{"formula": "Co8Fe4Si3Ge", "sg": "Pm-3m, No. 221", "xc": "PBEsol+DMFT", "largest lasting magnetic moment of any d shell in the paramagnetic regime [μ_B]": 2.501, "largest equal-time local magnetic moment of any d shell [μ_B]": 2.709}
{"formula": "Al2PtRh2IrMn2", "sg": "P-4m2, No. 115", "xc": "PBEsol+DMFT", "largest lasting magnetic moment of any d shell in the paramagnetic regime [μ_B]": 3.869, "largest equal-time local magnetic moment of any d shell [μ_B]": 3.985}
{"formula": "ErFe2Si2", "sg": "I4/mmm", "case": "(100) surface, 3.9 Å film", "xc": "PBEsol+DMFT", "largest lasting magnetic moment of any d shell in the paramagnetic regime [μ_B]": 1.149, "largest equal-time local magnetic moment of any d shell [μ_B]": 2.006, "quasiparticle mass enhancement factor m*/mb": 2.650}
{"formula": "Ni4Co4Fe", "sg": "I4/mmm, No. 139", "case": "Pt_Ni, 1-in-12 replacement", "xc": "PBEsol+DMFT", "largest lasting magnetic moment of any d shell in the paramagnetic regime [μ_B]": 2.328, "largest equal-time local magnetic moment of any d shell [μ_B]": 2.655}
{"formula": "V2PtS6", "sg": "C2/m, No. 12", "case": "2D sheet, 2-layer-thick film", "xc": "PBEsol+DMFT", "largest lasting magnetic moment of any d shell in the paramagnetic regime [μ_B]": 0.084, "largest equal-time local magnetic moment of any d shell [μ_B]": 1.750, "quasiparticle mass enhancement factor m*/mb": 1.061}
{"formula": "Mn4NbZr", "sg": "F-43m, No. 216", "case": "Ti_Nb, 1-in-4 replacement", "xc": "PBEsol+DMFT", "largest lasting magnetic moment of any d shell in the paramagnetic regime [μ_B]": 0.777, "largest equal-time local magnetic moment of any d shell [μ_B]": 2.164}
{"formula": "Mn2Ge", "sg": "P63/mmc, No. 194", "xc": "PBEsol+DMFT", "largest lasting magnetic moment of any d shell in the paramagnetic regime [μ_B]": 2.653, "largest equal-time local magnetic moment of any d shell [μ_B]": 3.030}
{"formula": "orthorhombic Mo2C", "xc": "PBEsol+DMFT", "largest lasting magnetic moment of any d shell in the paramagnetic regime [μ_B]": 0.119, "largest equal-time local magnetic moment of any d shell [μ_B]": 1.751}
{"formula": "Heusler AlCo2Ti", "xc": "PBEsol+DMFT", "largest lasting magnetic moment of any d shell in the paramagnetic regime [μ_B]": 0.336, "largest equal-time local magnetic moment of any d shell [μ_B]": 1.582}
{"formula": "Cr2Ti4TaNbN8", "sg": "C2/m", "xc": "PBEsol+DMFT", "largest lasting magnetic moment of any d shell in the paramagnetic regime [μ_B]": 1.733, "largest equal-time local magnetic moment of any d shell [μ_B]": 2.357}
{"formula": "In5PtCa", "sg": "P4/mmm, No. 123", "case": "Fe_Pt, 1-in-4 replacement", "xc": "PBEsol+DMFT", "largest lasting magnetic moment of any d shell in the paramagnetic regime [μ_B]": 1.567, "largest equal-time local magnetic moment of any d shell [μ_B]": 2.188}
{"formula": "Fe3Ge", "sg": "Pm-3m", "case": "Sn substituting for Fe, 8.33% Sn", "xc": "PBEsol+DMFT", "largest lasting magnetic moment of any d shell in the paramagnetic regime [μ_B]": 2.298, "largest equal-time local magnetic moment of any d shell [μ_B]": 2.583}